Computed values

| crystal | space group | system | functional | remark | result |
|---|---|---|---|---|---|
| Si2Cl6 adsorbed on a freestanding MoS2 monolayer with one S vacancy per 16 top-layer S sites | - | coverage 0.72 × 10¹⁴ cm⁻², molecular state | HSE06-D3//r2SCAN+rVV10 | not checked against measurements | E_ads (negative for stable adsorption) -0.88 eV |
| amorphous SiO2 with 4.1 OH per nm² | - | band of the Si-O stretch of OH bonded to Si (mixed with the motion of the slab's own bonds; the lower in wavenumber of 2 such; one mode per cell) at the reacting site before the step O-H* + O-SiH3* → (O)2SiH2* + H2 (earlier: SiH3(NiPr2) binds at O-H and loses NiPr2 as HNiPr2), 1.5 nm² cell | rev-vdW-DF2 | one small patch, and a learned potential made the glass | average length of the stretching bonds 1.642 Å |
| GaN | - | S_N defect, minimum-energy configuration at every charge state | HSE06 | not checked against measurements | formation enthalpy change ΔHf of the defect (q = +1, EF = E_VBM) at -1.5% hydrostatic volumetric strain 240 meV; formation enthalpy change ΔHf of the defect (q = +1, EF = E_VBM) at +1.5% hydrostatic volumetric strain -233 meV; ΔE_form (-2% biaxial strain, (001) plane, q = +1, EF at VBM) 548 meV; ΔE_form (+2% biaxial strain, (001) plane, q = +1, EF at VBM) -380 meV; strain-induced shift in formation energy for charge state q = +1 with EF at the valence band maximum, uniaxial stress along [100], ε = -1% 128 meV; strain-induced shift in formation energy for charge state q = +1 with EF at the valence band maximum, uniaxial stress along [100], ε = +1% -54 meV |
| MgF2 | P4_2/mnm, #136 | decohesion between adjacent (110) planes, tetragonal rutile structure, split between adjacent fluorine planes spaced 0.69 Å apart | HSE06 on r2SCAN geometries | not checked against measurements | relaxed work of separation W_sep in the 1×1 surface cell (both surfaces combined) 1.322 J/m² |
| InGaZnO4 in the amorphous phase | - | O atom (neighbours Ga at 1.88 Å (which has 4 O), Zn at 1.99 Å (4 O), Zn at 2.00 Å (4 O), Zn at 2.05 Å (4 O); 2.63 Å from the defect) at interstitial H (charge 0; as H on metal; nearest metals Zn at 1.7 Å, In at 2.2 Å, Ga at 2.7 Å, Ga at 3.1 Å and Ga at 3.2 Å) | HSE06 on r2SCAN geometries | a learned potential made the glass; the structure isn't a minimum in HSE06; this form is never the stable one in HSE06 | ¹⁷O isotropic hyperfine coupling constant -14.3 MHz; ¹⁷O hyperfine tensor eigenvalue closest to zero -1.7 MHz; ¹⁷O hyperfine principal value (intermediate in magnitude) -1.9 MHz; ¹⁷O hyperfine coupling Azz (largest-magnitude principal value) -39.2 MHz |
| unsupported (111) nanosheet comprising 5 cationic layers of m-Hf0.5Zr0.5O2 (P21/c) | - | alternating Hf and Zr planes, 4 O replaced by NH per 49 Å² cell on each surface | r2SCAN+rVV10 | not checked against measurements; sensitive to the arrangement of H | interlayer spacing between cation layers 1 and 2 (numbered from the surface with the higher vacuum level) 2.787 Å; interlayer spacing between cation layers 2 and 3 (numbered from the surface with the higher vacuum level) 2.825 Å; interlayer spacing between cation layers 3 and 4 (numbered from the surface with the higher vacuum level) 2.825 Å; interlayer spacing between cation layers 4 and 5 (numbered from the surface with the higher vacuum level) 2.787 Å |
| bixbyite In2O3 | Ia-3, #206 | O_i defect, net charge +2 e | r²SCAN | such values missed their lab check | initial-state O 1s core-level shift ΔEB with respect to the perfect crystal for the atom at 0.0 Å from the defect centre 5.57 eV; initial-state O 1s core-level shift ΔEB with respect to the perfect crystal for the atom at 1.4 Å from the defect centre 3.37 eV; initial-state O 1s core-level shift ΔEB with respect to the perfect crystal for the atom at 1.5 Å from the defect centre 3.55 eV; initial-state O 1s core-level shift ΔEB with respect to the perfect crystal for the atom at 2.5 Å from the defect centre 0.58 eV; initial-state O 1s core-level shift ΔEB with respect to the perfect crystal for the atom at 2.7 Å from the defect centre 0.93 eV; initial-state O 1s core-level shift ΔEB with respect to the perfect crystal for the atom at 2.8 Å from the defect centre 0.66 eV |
| an isolated pair of neutral C and Mo atoms | - | lowest electronic state found, relative to the separate atoms | scalar-relativistic MP2 | not checked against measurements | potential energy of interaction with the atoms 1.5 Å apart -4.567 eV |
| Si–O bond rupture by aqueous HF2⁻ attack on borosilicate glass modeled as the Si(OH)3–OB(OH)3⁻ cluster | - | extra explicit waters: 3, etchant: 1 M, mechanism: associative, path: alternative to the lowest found | ωB97M-V/C-PCM//B3LYP-D4 | this method missed its lab check; continuum solvation is poor at so high a charge | Δ‡G at 25 °C (greatest increase from the reactants or any preceding local minimum) 59.4 kJ/mol |
| pristine TiN(100) | - | reaction [C2H3O2]* + Hf(NMe2)4 → NMe2* + [C2H3O2]Hf(NMe2)3* (Hf(NMe2)4 = tetrakis(dimethylamido)hafnium) at a full inhibitor layer of acetic acid (bound by AcOH → C2H3O2* + ½ H2; 5.6 per nm²), surface cell area 1.78 nm², p = 10 Pa | transition-state theory on rev-vdW-DF2//r2SCAN+rVV10 | not checked against measurements; from a constrained structure, not a true saddle; its electronic state is in doubt; the final products' energy is unknown; with estimated vibrations | log10 of the net rate per site in s⁻¹ at 150 °C, ignoring competing reactions -44.8; log10 of the net rate per site in s⁻¹ at 250 °C, ignoring competing reactions -37.7; log10 of the net rate per site in s⁻¹ at 350 °C, ignoring competing reactions -32.8 |
| neutral complex [BF(OH)2(H2O)] in water | - | tetrahedral configuration, multiplicity 1 | B3LYP-D4/C-PCM with 12 explicit outer waters | - | mean B–F bond distance 1.418 Å; mean bond length ⟨B–OH⟩ 1.439 Å; average B–OH₂ bond length 1.564 Å; number of solute–H···OH₂ hydrogen bonds to the outer waters 4; number of hydrogen bonds accepted from outer-sphere water molecules 2 |
| β-Si3N4 (0001) surface with NH2 and NH densities of 6.0 and 6.0 nm⁻², respectively | - | reaction N-Hf(NMe2)3* + NH3 + NH3 → N-Hf(NH2)(NMe2)2* + HNMe2 + NH3 (co-reactant's ligand exchange; following N-H* + Hf(NMe2)4 → N-Hf(NMe2)3* + HNMe2; the grafted Hf is bonded to one NH and one NH2 of the surface), 1.50 nm² simulation cell | HSE06-D3(BJ)//r2SCAN+rVV10 | not checked against measurements | pre-reaction co-adsorption energy of both molecules, negative for binding -1.09 eV; energy of reaction between isolated reactants and isolated products 0.10 eV; reaction energy ΔE, separated reactants → separated products, at the most favorable site found -0.05 eV; reaction energy ΔE, separated reactants → adsorbed products (before desorption) -0.49 eV; desorption energy E_des of both volatile products 0.59 eV |
| the gas-phase dissociative electron attachment e⁻ + GeMe3(OiPr) → GeMe2(OiPr) + CH3⁻ | - | - | PBE0-D3(BJ)//ωB97X-D3(BJ) | not checked against measurements | reaction threshold energy from thermochemistry at 0 K 3.38 eV |
| single gas-phase pair of neutral Xe and Ta atoms | - | energies in the center-of-mass system, classical scattering by the repulsive branch of the lowest state identified | scalar-relativistic Hartree-Fock | not checked against measurements | momentum-transport cross section for collisions at 100 eV 6.16 Å²; momentum-transport cross section for collisions at 300 eV 3.86 Å²; momentum-transport cross section for collisions at 1000 eV 2.15 Å²; momentum-transport cross section for collisions at 3000 eV 1.20 Å² |
| otherwise H-terminated Ge(001)-2×1 with −3.0% in-plane strain | - | reaction Cl* + H* → HCl(g) (recombinative desorption) with one atom from each of two neighbouring top atoms that aren't dimerised (GeH-Cl and GeH-H), 2.41 nm² simulation cell | transition-state theory on HSE06-D3(BJ)//r2SCAN+rVV10 | r2SCAN+rVV10 missed its lab check on barriers; a lower path may exist | lg(k/s⁻¹) at 300 °C -3.4; lg(k/s⁻¹) at 400 °C -0.9; lg(k/s⁻¹) at 500 °C 0.9 |
| graphite (0001) | - | one impact of a neutral 56 eV Ar atom, incident along the normal, on a line that passes 0.70 Å from C at the top and 0.72 Å from C at the top, slab at 0 K | r2SCAN molecular dynamics | the total energy wasn't well conserved; the whole top sheet rose, which only so small a cell allows; one trajectory, not a mean | kinetic energy of the remaining atoms at the end of the simulation (702 fs) 23.55 eV; end-of-run PE gain (after 702 fs) 15.90 eV; energy dissipated by the damping representing the surrounding solid by the end of the 702 fs run 18.53 eV |
| Al in place of Hf at the 180° domain wall on (100) in polar orthorhombic (Pca21) HfO2 | - | with the tetragonal pattern reversed and the polar layers in register, charge -1, defect at (0, 0, 0) of the non-polar parent's cell, one defect per 51 Å² of wall, wall moving with oxygen crossing the cation plane | LDA on r2SCAN+rVV10 geometries | not checked against measurements; the wall slides freely from some places; uncorrected for its images' field, which can attract the wall | overall barrier to wall passage through the defect, lower-barrier direction 0.450 eV; overall DW propagation barrier across the defect site (harder direction) 0.611 eV |
| AlN | - | B_N defect, 1×10²⁰ cm⁻³ of defects in the -2 charge state, neglecting phonon-carrier scattering | r2SCAN + T-matrix and Boltzmann transport | this method missed its lab check on dopants that give free carriers; the defect's scattering is probably a little low; the change in the bonds probably reaches beyond the atoms calculated | mean phonon scattering rate at 2 THz due solely to defect-induced IFC changes 0.85 ns⁻¹; mean phonon scattering rate at 3 THz due solely to defect-induced IFC changes 130 ns⁻¹; mean phonon scattering rate at 4 THz due solely to defect-induced IFC changes 13 ns⁻¹; mean phonon scattering rate at 6 THz due solely to defect-induced IFC changes 56 ns⁻¹; mean phonon scattering rate at 8 THz due solely to defect-induced IFC changes 90 ns⁻¹; mean phonon scattering rate at 12 THz due solely to defect-induced IFC changes 86 ns⁻¹ |
| HfSiO4 glass | - | reaction Hf-O + NH3 → Hf-NH2 + H-O of one molecule with one Hf-O bond, minimum encountered when sampling such bonds | r2SCAN+rVV10 | barely checked against measurements; a learned potential made the glass; probably about 0.2 eV too low, to judge by coupled cluster on molecules; the search is unsure in glasses with a metal; the attacked bond doesn't fully break | reaction barrier measured from the free molecule and the empty glass -0.29 eV |
| gas-phase protolysis MoH2Cp2 + N2H4 → MoH2(NH2NH)Cp + CpH | - | - | transition-state theory with Eckart tunneling on ωB97M-V//ωB97X-D3(BJ) | this method missed its lab check on rates | log10 of the high-pressure-limit rate constant (cm³ molecule⁻¹ s⁻¹) at 100 °C -37.0; log10 of the high-pressure-limit rate constant (cm³ molecule⁻¹ s⁻¹) at 200 °C -32.3; log10 of the high-pressure-limit rate constant (cm³ molecule⁻¹ s⁻¹) at 300 °C -29.1; log10 of the high-pressure-limit rate constant (cm³ molecule⁻¹ s⁻¹) at 400 °C -26.9 |
| amorphous Al2O3 with 7.2 OH per nm² | - | reaction O-H* + WCl5 → O-WCl4* + HCl at a full inhibitor layer of (dimethylamino)trimethylsilane (bound by SiMe3(NMe2) + H* → SiC3H9* + C2H7N; 2.7 per nm²), less one molecule per cell,, 1.11 nm² cell | r2SCAN+rVV10 | an unconfirmed saddle; one patch of a glass that a learned potential made; the slab has a lower form | reacting H···Cl separation at the transition state 1.37 Å; reacting W···O separation at the transition state 1.73 Å; reacting O···H separation at the transition state 1.55 Å; reacting W···Cl separation at the transition state 3.81 Å |
| dissociative electron capture by NiBr to give Ni + Br⁻ in the gas phase | - | - | r2SCAN-D4//ωB97X-D3(BJ) | not checked against measurements; an electronic state is unsure | reaction threshold energy from thermochemistry at 0 K 0.01 eV |
| gaseous Ba(C12H26O6)(hfac)2 (C12H26O6 has SMILES COCCOCCOCCOCCOCCOC) | - | from the crystal with space group C2/c, 4 formula units per primitive cell | rev-vdW-DF2 | - | μ 0.36 D; Ba-O bond length (avg.) 2.820 Å |
| chlorine incorporated in place of oxygen in an amorphous oxide of In, Ga and Zn in the atomic ratio 5:1:3 | - | nearest neighbors of the original O atom: Zn (1.99 Å), In (2.08 Å), Zn (2.12 Å), In (2.19 Å), EF = EC, vs. ½Cl2 and ½O2 | HSE06 | a learned potential made the glass; not checked against measurements; one site in one model; may include the glass's own relaxation; includes a lasting rearrangement of the glass | formation energy of the defect in the -1 charge state 3.60 eV |
| bare (111)-oriented copper surface | - | Cl atom (bonded to 3 Cu of the surface) of reacted Si2Cl6 (split into Cl5Si2 (on Cu) and Cl (on Cu)), adsorbed at an areal density of 1.14/nm² | RPBE ΔSCF on r2SCAN+rVV10 geometries | not checked against measurements; other products may be lower | Cl 2p3/2 BE shift (after adding the work function of the surface without adsorbates, reference: Cl attached to Si in Si2Cl6 vapor) -3.38 eV |
| an isolated pair of neutral N and Cl atoms | - | lowest electronic state found, head-on collision, by centre-of-mass energy | scalar-relativistic Hartree-Fock | not checked against measurements | minimum interatomic separation R_min in a collision at 1 eV 1.349 Å; minimum interatomic separation R_min in a collision at 3 eV 1.262 Å; minimum interatomic separation R_min in a collision at 10 eV 1.110 Å; minimum interatomic separation R_min in a collision at 30 eV 0.944 Å; minimum interatomic separation R_min in a collision at 100 eV 0.741 Å; minimum interatomic separation R_min in a collision at 300 eV 0.522 Å |
| gaseous SiH(NEt2)2 | - | name: bis(diethylamido)hydridosilicon | ωB97M-V//ωB97X-D3(BJ) | - | E(cation//cation) − E(cation//neutral) -1.42 eV; energy change on structural relaxation of the anion after vertical electron attachment -0.77 eV |
| Si(111):H | - | reaction H(g) + H* → H2(g) (abstraction by a radical) at a surface Si atom, 1.15 nm² simulation cell | HSE06-D3(BJ)//r2SCAN+rVV10 with a ωB97M-V cluster correction | not checked against measurements | energy of reaction between isolated reactants and isolated products -1.07 eV; reaction energy ΔE, separated reactants → adsorbed products (before desorption) -1.10 eV; desorption energy of the volatile product 0.03 eV |
| reaction TiClBr3(g) + e⁻ → TiBr3⁺(g) + Cl⁻(g) + e⁻ | - | - | r2SCAN-D4//ωB97X-D3(BJ) | not checked against measurements | reaction threshold energy from thermochemistry at 0 K 8.96 eV |
| Mo (110), bare | - | reaction GaMe3 → C3H8Ga* + H* (by C-H scission; GaMe3 = trimethylgallium) at a full inhibitor layer of aniline (bound by aniline → C6H6N* + ½ H2; 2.6 per nm²), surface cell area 1.54 nm², p = 10 Pa | transition-state theory on optB88-vdW//r2SCAN+rVV10 | not checked against measurements; the inhibitors move aside, over an unknown barrier; with estimated vibrations | log10 of the net rate per site in s⁻¹ at 150 °C, ignoring competing reactions -13.5; log10 of the net rate per site in s⁻¹ at 250 °C, ignoring competing reactions -11.1; log10 of the net rate per site in s⁻¹ at 350 °C, ignoring competing reactions -9.5 |
| amorphous Si2N2O with 1.7 NH2, 3.4 OH and 3.4 NH per nm² | - | band of the symmetric N-H stretch of NH2 bonded to Si (2 modes per cell), 1.2 nm² cell | r2SCAN+rVV10 | such values missed their lab check in r2SCAN+rVV10; one small patch, and a learned potential made the glass | min. harmonic freq. in the band 3506 1/cm; maximum harmonic wavenumber among the band's modes 3526 1/cm; harmonic frequency ω seen with the IR field perpendicular to the surface plane 3520 1/cm; infrared absorption wavenumber (harmonic approx., in-plane field) 3509 1/cm |
| dissociation of an isolated Si(SiCl3)Cl2 molecule into Si(SiCl3)Cl and Cl⁻ upon capture of a free electron | - | - | ωB97M-V//ωB97X-D3(BJ) | not checked against measurements | reaction threshold energy from thermochemistry at 0 K -0.24 eV |